Computed values

Within HSE, the Al$_5$Ni$_4$Rh (110) surface (#123) (film 4.1 angstroms in thickness) is found to have a calculated band gap of 0.0 eV.

Au$_3$MnTi$_4$ (#123) was studied in r²SCAN, where its ΔH$_f$ equals -0.4 eV per atom.

As$_2$SSe$_2$ (#12) was studied in M08-HX, where its calculated largest gap near E$_F$ equals 2.839 eV and its calculated HOMO-LUMO gap equals 2.839 eV. As measured, As2SSe2 (amorphous) has an optical gap of 1.62 eV (298 K, glass; edge at 15% transmission, 0.178 cm thick (absorption about 8 cm-1), optical transmission).

Within LDA, the (110) surface of TaO (Pm-3m) (15.8 Å film) (remark: doubtful: it includes the strain energy of another functional's geometry) is found to have an E$_{surf}$ of 3.1 J m-2.

GaIn$_4$P$_4$As (#44) was studied in MACE-MPA-0 (machine-learned potential), where its elastic Debye temperature θ$_D$ equals 277.5 K.

Within HSE, the AlPt$_2$MgBa (100) surface (#119) (film 8.6 angstroms in thickness) (remark: doubtful) is found to have an electronic DOS in a window of about ±0.2 eV centered on the Fermi energy of 0.399 states/eV per atom.

SnGeSe3 (P21/c) was studied in LDA (remark: doubtful: it includes the strain energy of another functional's geometry), where its ΔH$_f$ equals -0.3 eV per atom.

Within HSE, Sc3ZnAl3Si2 (P-62m) is found to have an electronic DOS in a window of about ±0.2 eV centered on the Fermi energy of 0.364 states/eV per atom.

WSnZnO$_6$ (#163) was studied in M08-SO, where its calculated band gap equals 7.0 eV.

A neutral Fe self-interstitial (Fe$_{\mathrm{i}}$) in Fe$_3$ZrGe$_2$ (#194) (periodic cell with 36 atoms) was studied in GGA-PBEsol, where its electronic DOS in a window of about ±0.4 eV centered on the Fermi energy equals 0.627 states/eV per atom, its near-E$_F$ spin polarization equals -7.92 %, its M$_{tot}$ per cell equals 28.44 μ_B and its max. atomic spin moment m$_s$ equals 2.559 μ_B.

A Ca atom occupying a Sr lattice site (Ca$_{\mathrm{Sr}}$) in BiSrLi (#62) (site fraction 1/8) was studied in r²SCAN+D3(BJ), where its substitution energy E$_{sub}$ equals 0.2 eV.

Within r²SCAN, BaAuSbTe3 (P21/m) is found to have a hole effective mass (harmonic mean over directions) of 0.855 m₀.

Within HSE, the Pt$_2$LaB$_2$C (100) surface (#139) (film 7.7 angstroms in thickness) is found to have an E$_{vac}$ − E$_F$ of 4.0 eV.

CoTa$_5$ (#65) was studied in EAM (force field), where its compression modulus equals 163 GPa.

Within SCAN+rVV10, a neutral Ti vacancy defect (Va$_{\mathrm{Ti}}$) (site 3 of 5) in V$_2$Ti$_5$HfN$_4$ (#6) (periodic cell with 36 atoms) is found to have an electronic DOS in a window of about ±0.4 eV centered on the Fermi energy of 0.578 states/eV per atom.

Within OFR2, Au$_6$CdMg$_9$ (#174) (closely spaced impurity pair) is found to have an electronic DOS in a window of about ±0.4 eV centered on the Fermi energy of 0.327 states/eV per atom.

the GaMnSi (101) surface (#139) (film 8.7 angstroms in thickness) was studied in r²SCAN+rVV10 (remark: doubtful), where its electronic DOS in a window of about ±0.2 eV centered on the Fermi energy equals 0.356 states/eV per atom, its near-E$_F$ spin polarization equals 28.76 % and its max. atomic spin moment m$_s$ equals 3.875 μ_B.

Within PET-OMat-S (machine-learned potential), a vanadium atom occupying a Nb lattice site in NbAs$_2$ (#12) (site fraction 1/16) is found to have a substitution energy E$_{sub}$ of 0.5 eV.

Within BLYP, a Lu atom occupying a La lattice site (Lu$_{\mathrm{La}}$) (8-fold site) in X1-La$_2$SiO$_5$ (site fraction 1/8) is found to have a calculated largest gap near E$_F$ of 4.589 eV and a calculated HOMO-LUMO gap of 4.589 eV. Experimentally, La2SiO5 (P21/c) has an optical gap of 4.94 eV (undoped, indirect-allowed Tauc plot, diffuse reflectance).

BaAuGe (P63/mmc) was studied in HISS, where its electronic DOS in a window of about ±0.4 eV centered on the Fermi energy equals 0.632 states/eV per atom.

the Cu$_8$Ge (100) surface (#139) (film 7.6 angstroms in thickness) was studied in r²SCAN+SOC, where its electronic DOS in a window of about ±0.2 eV centered on the Fermi energy equals 0.346 states/eV per atom.

the Al$_2$Cr (001) surface (#141) (film 5.8 angstroms in thickness) was studied in LDA, where its electronic DOS in a window of about ±0.2 eV centered on the Fermi energy equals 0.673 states/eV per atom, its near-E$_F$ spin polarization equals -16.20 % and its max. atomic spin moment m$_s$ equals 3.352 μ_B.

Within HSE, a neutral Mn-on-Ti antisite in Ba3Ti2MnO9 (P-3m1) (45-atom cell) (remark: doubtful: the cells may differ in a second way, such as a distortion that only some of them made, so their differences needn't come from the stated change) is found to have a calculated largest gap near E$_F$ of 2.423 eV and a calculated HOMO-LUMO gap of 2.423 eV.

Within SOGGA, CdGa2Se2Te2 (P1) is found to have a calculated largest gap near E$_F$ of 1.125 eV and a calculated HOMO-LUMO gap of 1.125 eV.

Within GGA-PBEsol, the NiCo$_2$Ru (11$\bar{2}$0) surface (#187) (film 3.8 angstroms in thickness) is found to have a calculated band gap of 0.0 eV.

CdMg$_2$N$_2$ (#139) was studied in HSE (remark: doubtful), where its calculated band gap equals 0.5 eV.

the Al$_2$Cu$_2$Ca (100) surface (#129) (film 8.3 angstroms in thickness) was studied in r²SCAN (remark: doubtful), where its electronic DOS in a window of about ±0.2 eV centered on the Fermi energy equals 0.505 states/eV per atom.

Within HSE, ScMg$_{11}$B$_4$N$_{12}$ (#65) (pair in the middle configuration) is found to have a calculated largest gap near E$_F$ of 1.051 eV and a calculated HOMO-LUMO gap of 0.000 eV.

Within GGA-PBEsol, Ga$_6$Hg$_3$AgBa$_2$ (#187) is found to have a mass per unit volume of 8.566 g/cm3, an average nearest-neighbour interatomic distance of 2.899 angstrom, a lattice parameter a of 5.877 angstrom, a cell parameter along the c axis of 9.090 angstrom, a mean interatomic distance between silver and its 6 nearest neighbouring atoms of 2.777 angstrom and a mean interatomic distance between mercury and its 6 nearest neighbouring atoms of 2.856 angstrom.

Within GGA-PBEsol, Pd$_2$K$_2$RbCsTe$_4$ (#5) is found to have a V/N of 34 Å³/atom.

Within r²SCAN, a Nb atom occupying a Si lattice site (Nb$_{\mathrm{Si}}$) in Ba$_3$SiO$_5$ (#140) (site fraction 1/4) (remark: doubtful) is found to have a max. atomic spin moment m$_s$ of 0.200 μ_B.

the Mn$_2$LaGeSi (100) surface (#107) (film 8.0 angstroms in thickness) was studied in r²SCAN (remark: doubtful), where its E$_{surf}$ equals 1.5 J m-2.